First-principles data

| Formula | Symmetry | Case | observed | Theory | Remark | Electron work function [eV] |
|---|---|---|---|---|---|---|
| La2 Pd1 Rh2(1 0 0) surface | No. 127 | 11.0 Å thick film | - | r2SCAN meta-GGA | - | 3.05 |
| Ag2 Ga1 In1 Sr1(0 1 0) surface | No. 44 | 4.5 Å thick film | - | vdW-DF-C09 | - | 3.39 |
| Pd4Au3Sn | I4/mmm | (100) surface, 8.4 Å film | - | DFT (PBEsol) | - | 5.05 |
| Ni3 Sc2 Y1(1 1 0) surface | No. 123 | 9.0 Å thick film | - | r2SCAN meta-GGA | - | 3.33 |
| B1 Ga1 P2(11-20) surface | No. 156 | 5.2 Å thick film | - | DFT (PBEsol) | - | 5.21 |
| VCu2 | - | (101) film, about 10 Å thick ({331} on the underlying cubic axes), with Au for the outermost Cu | - | DFT (PBEsol) | - | 4.91 |
| L1₂-ordered Pd3Ag(1 1 1) surface | - | 9.0 Å thick film | - | r2SCAN+SOC | - | 5.03 |
| F6 Na1 Re1(0 0 1) surface | No. 225 | 4.2 Å thick film | - | DFT-LDA | - | 5.73 |
| CuTiGe | Pnma | (010) surface, 9.5 Å film | - | DFT (PBEsol) | - | 4.46 |
| Au4 Ba3 Cu2(0 0 1) surface | No. 12 | 8.7 Å thick film | - | r2SCAN meta-GGA | - | 2.81 |
| Ir1 Ru2(10-10) surface | No. 164 | 9.4 Å thick film | - | DFT (PBEsol) | - | 5.13 |
| Ga1 Ge1 La1 Zn2(0 1 0) surface | No. 44 | 8.6 Å thick film | - | HSE06 hybrid DFT | - | 3.95 |
| Nb8Fe | Fmmm | (010) surface, 19.4 Å film | - | DFT (PBEsol) | - | 4.02 |
| Al2 Ir1 Ru3 Ta2(1 1 0) surface | No. 99 | 4.3 Å thick film | - | HISS | - | 4.77 |
| Co1 Nb1 Ru1 | - | (11-20)-cut slab, approx. thickness 8 Å, Al instead of the outermost Co | - | HSE06 hybrid DFT | - | 4.27 |
| S6 Se4 Sn3 Ti2 | No. 12 | 2D slab, 2L | - | r2SCAN+D3(BJ) | - | 6.07 |
| Hf2Zr7 | P-62m | (10-10) surface, 22.4 Å film | - | WC | - | 3.58 |
| Ba2 Bi4 Mg2 Sc1(0 0 1) surface | No. 12 | 7.2 Å thick film | - | r2SCAN+SOC | - | 2.60 |
| SrMgAg | Pnma | (100) surface, 7.7 Å film | - | r2SCAN meta-GGA | - | 3.31 |
| Au1 In1 Zr1(10-10) surface | No. 189 | 6.2 Å thick film | - | r2SCAN meta-GGA | - | 3.98 |
| Cu1 P1 Y1(11-20) surface | No. 187 | 5.8 Å thick film | - | r2SCAN+SOC | - | 3.78 |
| Ir1 Mn1 Ta1 Ti1 | - | (110)-cut slab, approx. thickness 9 Å, Pd instead of the outermost Ir | - | HSE06 hybrid DFT | - | 4.56 |
| B1 In2 P3(1 0 0) surface | No. 119 | 7.5 Å thick film | - | DFT (PBEsol) | - | 4.68 |
| Au2 Pt3 | - | (0001)-cut slab, around 12 Å thick, {111} surface in the parent cubic setting, substitutional Pd on the outermost Pt sites | - | HSE06 hybrid DFT | doubtful | 5.26 |
| ordered Ag3In0.5Al0.5(11-20) surface | No. 148 | 11.5 Å thick film | - | HSE06 hybrid DFT | - | 4.05 |
| Ru1 Ta1 | - | (010)-cut slab, roughly 10 angstroms thick | - | mBEEF | - | 4.10 |
| Co4 Ge6 Zr1(1 0 0) surface | No. 121 | 9.2 Å thick film | - | HISS | - | 4.47 |
| C2 Hf4 In1 Sb1 | - | (11-20)-cut slab, ~8 Å thick, indexed on the ordered crystal's axes, outermost Sb replaced by Bi | - | N12 | - | 3.33 |
| Mo1 Nb1 W2(1 1 0) surface | No. 225 | 6.7 Å thick film | - | SOGGA | - | 4.70 |
| Co1 Pt3(11-20) surface | No. 166 | 6.8 Å thick film | - | r2SCAN meta-GGA | - | 4.91 |
| AlB2-type tantalum diboride(10-11) surface | No. 191 | 4.1 Å thick film | TaB2 (P6/mmm): work function = 4.09 eV (298 K) | HISS | - | 4.80 |
| In3 Se1(10-10) surface | No. 166 | 5.7 Å thick film | - | r2SCAN meta-GGA | doubtful | 3.93 |